## Y3RhIn2Al3 [P-62m], (10-10) surface, 6.2 Å film
HSE12 results
computed bandgap energy: 0.00 eV

## trigonal Zr6N6Te2S [P-31m]
DFT-LDA results
computed bandgap energy: 0.00 eV

## MgCdHgTe3 [Cm], (010) surface, 4.6 Å film
r2SCAN meta-GGA results
computed bandgap energy: 2.32 eV

## monoclinic LiTlHgTe2(001) slab [C2/m], t_film = 9.1 Å
HSE06 hybrid DFT results
computed bandgap energy: 1.95 eV

## tetragonal MnNi2Ga3 [P4/mmm]
HSE06 hybrid DFT results
computed bandgap energy: 0.00 eV

## Zr3ZnIn2 [P4/mmm], (110) surface, 8.7 Å film
HISS results
computed bandgap energy: 0.00 eV

## hexagonal YNiSn(10-10) slab [P-62m], t_film = 6.2 Å
HSE06 hybrid DFT results
computed bandgap energy: 0.00 eV

## monoclinic Fe2PdNi6(001) slab [C2/m], t_film = 7.1 Å
PBEsol+DMFT results
computed bandgap energy: 0.00 eV

## trigonal CsRbZn2P2(11-20) slab [P-3m1], t_film = 10.2 Å
HISS results
computed bandgap energy: 2.07 eV

## tetragonal Fe2PtPdNi2(101) slab [P4/mmm], t_film = 10.2 Å
HSE06 hybrid DFT results
computed bandgap energy: 0.00 eV

## LiYI2Br2 [P2/m]
r2SCAN+rVV10 results
computed bandgap energy: 2.78 eV

## orthorhombic Hf4Zr2GaSb2 [Amm2]
optB86b-vdW results
computed bandgap energy: 0.00 eV

## orthorhombic Ga3NPAs [Imm2]
AM05 results
computed bandgap energy: 0.00 eV

## monoclinic MgPb2SnSe4(010) slab [C2/m], t_film = 10.4 Å
HSE06 hybrid DFT results
computed bandgap energy: 0.71 eV

## Ir4Rh [I4/m]
HSE06 hybrid DFT results
computed bandgap energy: 0.00 eV

## tetragonal LuPb2(101) slab [I4/mmm], t_film = 14.5 Å
DFT (PBEsol) results
computed bandgap energy: 0.00 eV

## orthorhombic MgHf2O5(001) slab [Cmcm], t_film = 10.4 Å
r2SCAN+rVV10 results
computed bandgap energy: 4.10 eV

## cubic LuF3 [Pm-3m]
HSE06@PBE results
computed bandgap energy: 9.25 eV

## tetragonal Hf2RhZn [P4/mmm]
PBEsol+DMFT results
computed bandgap energy: 0.00 eV

## Ti2GeO6 [P42/mnm], (001) surface, 8.8 Å film
HSE06 hybrid DFT results
computed bandgap energy: 3.22 eV

## tetragonal Sr2Cu2SSeF2 [P4mm]
AM05 results
computed bandgap energy: 1.41 eV

## tetragonal NiCu4(110) slab [I4/m], t_film = 4.0 Å
HSE06 hybrid DFT results
computed bandgap energy: 0.00 eV
experimental value: bulk Cu0.8Ni0.2 (alloy): band gap = 0 eV (metallic, no gap)

## RhPd5 [P4/mmm]
HSE06 hybrid DFT results
computed bandgap energy: 0.00 eV

## Ca2SnO4 [Pbam], (100) surface, 11.5 Å film
HSE12s results
computed bandgap energy: 3.28 eV
experimental value: bulk Ca2SnO4 (Pbam): band gap = 5.05 eV